{"formula": "monoclinic SrNi2", "sg": "C2/m", "xc": "DFT-r2SCAN", "σ_abs/V for a small spherical nanoparticle in water at λ = 400–700 nm [μm²/μm³]": 19, "σ_abs/V for a small spherical nanoparticle in water at λ = 700–1350 nm [μm²/μm³]": 4.7}
{"formula": "cubic HfSb", "sg": "P213", "xc": "DFT-r2SCAN", "ΔE_f [eV/atom]": -0.61}
{"formula": "orthorhombic TiNb2Pt", "sg": "Ama2", "xc": "DFT-r2SCAN", "Ti–Nb nearest-neighbor distance [Å]": 2.55, "distance between nearest niobium atoms [Å]": 2.57, "Ti–Pt nearest-neighbor distance [Å]": 2.83}
{"formula": "rhombohedral Hf2AuC", "sg": "R-3m", "xc": "DFT-r2SCAN", "ΔE_f [eV/atom]": -0.79}
{"formula": "orthorhombic ordered Ta0.5Nb0.5Pt", "sg": "Cmmm", "xc": "DFT-r2SCAN", "bulk modulus B_0 [GPa]": 258}
{"formula": "monoclinic Cu2(NO3)4·5H2O", "sg": "C2/c", "xc": "r2SCAN+rVV10", "net magnetization [μ_B/atom]": 0.00}
{"formula": "MgRhPt2", "sg": "P4/mmm", "xc": "DFT-r2SCAN", "bulk modulus B_0 [GPa]": 204}
{"formula": "hexagonal MgFe6Ge6", "sg": "P6/mmm", "xc": "DFT-r2SCAN", "σ_abs/V for a small spherical nanoparticle in water at λ = 400–700 nm [μm²/μm³]": 11, "σ_abs/V for a small spherical nanoparticle in water at λ = 700–1350 nm [μm²/μm³]": 4.3}
{"formula": "monoclinic Li3InH6", "sg": "P21/c", "xc": "DFT-r2SCAN", "hole mass 14° off the c-axis [mₑ]": 1.4, "effective hole mass parallel to b [mₑ]": 2.7, "hole effective mass at 14° from the a* axis [mₑ]": 3.0}
{"formula": "orthorhombic PdAg2Al6", "sg": "Immm", "xc": "DFT-r2SCAN", "ω_p [eV]": 7.77, "r.m.s. Fermi speed [×10⁵ m/s]": 11.5, "ρ·λ [×10⁻¹⁶ Ω m²]": 9.74, "smallest intraband plasma frequency [eV]": 7.57, "largest principal plasma frequency [eV]": 7.99, "ρ_0λ along the best axis [×10⁻¹⁶ Ω m²]": 9.18}
{"formula": "monoclinic NbNi2Pt6", "sg": "C2/m", "xc": "DFT-r2SCAN", "ω_p [eV]": 2.98, "r.m.s. Fermi speed [×10⁵ m/s]": 2.75, "ρ·λ [×10⁻¹⁶ Ω m²]": 17.1, "smallest intraband plasma frequency [eV]": 2.59, "largest principal plasma frequency [eV]": 3.32, "ρ_0λ along the best axis [×10⁻¹⁶ Ω m²]": 13.4}
{"formula": "orthorhombic Hf3Zn2Al3", "sg": "Cmcm", "xc": "DFT-r2SCAN", "mean Hf Bader volume [Å3]": 16.7, "mean Zn Bader volume [Å3]": 22.1, "mean Al Bader volume [Å3]": 15.2}
{"formula": "monoclinic La5Zn5Ga2", "sg": "C2/m", "xc": "DFT-r2SCAN", "N(E_F) [per eV per atom]": 0.84}
{"formula": "orthorhombic Ba2Ag5Zn5", "sg": "Amm2", "xc": "DFT-r2SCAN", "mean Ba Bader volume [Å3]": 28.1, "mean Ag Bader volume [Å3]": 23.5, "mean Zn Bader volume [Å3]": 16.8}
{"formula": "monoclinic Sr2NiPoO6", "sg": "C2/m", "xc": "r2SCAN+U", "average QTAIM charge of Sr [e]": 1.64, "average QTAIM charge of Ni [e]": 1.40, "average QTAIM charge of Po [e]": 2.94, "average QTAIM charge of O [e]": -1.27}
{"formula": "triclinic P2N7H12Cl", "sg": "P-1", "xc": "r2SCAN+rVV10", "ΔE_f [eV/atom]": -0.51}
{"formula": "layered perovskite K2MgF4", "xc": "DFT-r2SCAN", "effective mass of electrons [mₑ]": 0.58}
{"formula": "monoclinic Ce2Tc3Cu", "sg": "C2/m", "xc": "DFT-r2SCAN", "ω_p [eV]": 3.39, "r.m.s. Fermi speed [×10⁵ m/s]": 2.79, "ρ·λ [×10⁻¹⁶ Ω m²]": 12.9, "smallest intraband plasma frequency [eV]": 2.67, "largest principal plasma frequency [eV]": 3.72, "ρ_0λ along the best axis [×10⁻¹⁶ Ω m²]": 11.2}
{"formula": "monoclinic Tl2PaI4Br2", "sg": "C2/m", "xc": "r2SCAN+rVV10", "thallium 6s occupation number per atom": 2.0, "occupied Tl 6s band center relative to the valence band maximum [eV]": -5.51, "thallium 6p occupation number per atom": 0.8, "protactinium 6d occupation number per atom": 2.4, "protactinium 5f occupation number per atom": 1.9, "occupied Pa 5f band center relative to the valence band maximum [eV]": -1.08}
{"formula": "K3La2PrO6", "sg": "C2/m", "xc": "DFT-r2SCAN", "Pr–O nearest-neighbor distance [Å]": 2.44, "La–O nearest-neighbor distance [Å]": 2.46, "K–O nearest-neighbor distance [Å]": 2.86}
{"formula": "Sr2Pt4Ge3As", "sg": "P-4m2", "xc": "DFT-r2SCAN", "mean Sr Bader volume [Å3]": 17.6, "mean Pt Bader volume [Å3]": 23.8, "mean Ge Bader volume [Å3]": 16.5, "mean As Bader volume [Å3]": 18.4}
{"formula": "triclinic BaThF6", "sg": "P-1", "xc": "DFT-r2SCAN", "mean Ba Bader volume [Å3]": 24.0, "mean Th Bader volume [Å3]": 16.5, "mean F Bader volume [Å3]": 14.9}
{"formula": "tetragonal ScHf2Al2", "sg": "P4/mbm", "xc": "DFT-r2SCAN", "K [GPa]": 106}
{"formula": "UOs3B2", "sg": "P6/mmm", "xc": "DFT-r2SCAN", "reflectance at 450 nm [%]": 50, "reflectance at 550 nm [%]": 54, "reflectance at 633 nm [%]": 55, "reflectance at 650 nm [%]": 55}